Crystal; System; Method; Remark; Result
BBB adsorbate on the Ni/Si-terminated NiSi(111) facet; -; rev-vdW-DF2; "this method missed its lab check; the surface itself rearranges"; formation energy (against BH3(g) and H2(g)) -1.94 eV
AlClI adsorbate on the Al/Sc-terminated Al₃Sc(111) facet; -; RPBE//rev-vdW-DF2; the same calculation in rev-vdW-DF2 missed its lab check; formation energy (against Al(s), HCl(g), HI(g) and H2(g)) -2.68 eV
near-interfacial H_i defect in an a-HfO₂/a-SiO₂ stack; site in a-HfO₂ at 3.8 Å from interface no. 1, bound to 1 O in the +1 state and to 3 Hf in the -1 state, Fermi energy at the a-HfO₂ valence band edge, vs. H₂ molecules; HISS; "one site in one model; not checked against measurements"; "formation energy (charge +1) -4.20 eV; formation energy (charge 0) 2.47 eV; formation energy (charge -1) 4.95 eV"
cyclo[CCCCHCHCH] on the Si termination of tetragonal WSi₂(112); -; optB88-vdW//rev-vdW-DF2; the same calculation in rev-vdW-DF2 missed its lab check; formation energy (against CH4(g) and H2(g)) 6.57 eV
O interstitial in amorphous In-Ga-O (In:Ga = 2:1); EF = E_CBM, μ_O = ½E(O₂), peroxide site, bond lengths at q = 0: O(1)–Ga 1.98 Å, O(1)–In 2.26 Å, O(2)–In 2.22 and 2.24 Å; HISS; "a learned potential made the glass; not checked against measurements, and a related check on crystals missed; one site in one model"; "formation energy (charge 0) 0.96 eV; formation energy (charge -2) -1.50 eV"
SiF₃ on the (321) surface of molybdenum; -; optB88-vdW//rev-vdW-DF2; the same calculation in rev-vdW-DF2 missed its lab check; formation energy (against HF(g), SiH4(g) and H2(g)) -5.44 eV
CCCHCO on the (101̄1) surface of ruthenium; -; RPBE//rev-vdW-DF2; the same calculation in rev-vdW-DF2 missed its lab check; formation energy (against CH4(g), H2O(g) and H2(g)) 5.88 eV
F interstitial in amorphous Ga-Zn-O (Ga:Zn = 1:1); site occupied as fluoride at defect charge -1, Zn cations 1.97, 2.08 and 2.25 Å from F, electron chemical potential at the CBM, ½F₂ reference state; DFT-r2SCAN; "a learned potential made the glass; not checked against measurements; one site in one model"; formation energy (charge -1) -3.16 eV
one added water molecule (whole or as two hydroxyls) in amorphous In-Ga-Zn oxide (In:Ga:Zn = 1:1:2); at a site beside a void where it rests at charge 0 as two hydroxyls, with O bonded to Ga at 1.91 Å, In at 2.13 Å, and O bonded to Zn at 1.98 Å, In at 2.21 Å, Fermi level at the conduction band minimum, against water vapour; DFT-r2SCAN; "a learned potential made the glass; not checked against measurements, and a related check on crystals missed; without dispersion; one site in one model; includes a lasting rearrangement of the glass"; formation energy (charge 0) -1.37 eV
PH₂ on the (111) surface of rhodium; -; optB88-vdW//rev-vdW-DF2; "the same calculation in rev-vdW-DF2 missed its lab check; some starts fell apart, so it may be short-lived"; formation energy (against PH3(g) and H2(g)) -1.94 eV
Cl on O's site in amorphous Ga-Zn oxide (Ga:Zn = 1:2); at an O site originally bonded to Ga at 1.92 Å, Zn at 1.96 Å, Zn at 1.99 Å, Zn at 2.09 Å, Fermi level at the conduction band minimum, against ½Cl2 and ½O2; DFT-HSE06; "a learned potential made the glass; not checked against measurements; one site in one model; includes a lasting rearrangement of the glass"; "formation energy (charge +1) 1.45 eV; formation energy (charge -1) 2.49 eV"
near-interfacial V_O in an amorphous HfO₂/InGaZn₄O₇ bilayer, both layers amorphous; 4-coordinated site (all Hf) in a-HfO₂, 4.3 Å away from interface 2, EF at the top of the a-InGaZn₄O₇ valence band, μ set by molecular O₂; HISS; "one site in one model; not converged with the cell's size; a lower structure may be missing; not checked against measurements"; formation energy (charge +2) -2.99 eV